the first transition state in the aqueous cleavage of the Si-C bond of Si(OH)2-CH2 in the ring Si(OH)2CH2(SiH2CH2)2 (a cluster model of SiC or SiCO) by HF, 3 further explicit waters, etchant at 1 mol/L, associative path; at this point: Si-F forms and 2 H transfers by B3LYP-D4/C-PCM → interatomic distance r(Si-C) for the bond to the departing group 1.872 angstrom, abs(ν_imag) 113 cm-1, forming Si–F bond distance 2.224 angstrom, attack angle relative to the bond to the leaving group 81 °
third transition state in the aqueous cleavage of the Si-C bond of SiF3-CH2Cl (a cluster model of a low-k film, as made or after a plasma) by water, 3 further explicit waters, in pure water, associative path; at this point: Si-C breaks and H transfer by B3LYP-D4/C-PCM → interatomic distance r(Si-C) for the bond to the departing group 2.312 angstrom, abs(ν_imag) 1284 cm-1
intermediate in the aqueous oxidation of the Si-C bond of Si(OH)F2-CH3 (a cluster model of a low-k organosilicate) by H2O2, 3 further explicit waters, etchant at 1 mol/L, multistep oxidation; at this point: adduct by B3LYP-D4/C-PCM → interatomic distance r(Si-C) for the bond to the departing group 1.866 angstrom
second transition state in the aqueous oxidation of the Si-C bond of Si(OH)F2-CH2SiH3 (a cluster model of SiC or SiCO) by H2SO5, 3 further explicit waters, etchant at 1 mol/L, its parts already together, multistep oxidation; at this point: C-O forms, Si-C breaks, O-O breaks and H transfer by B3LYP-D4/C-PCM → interatomic distance r(Si-C) for the bond to the departing group 1.954 angstrom, abs(ν_imag) 513 cm-1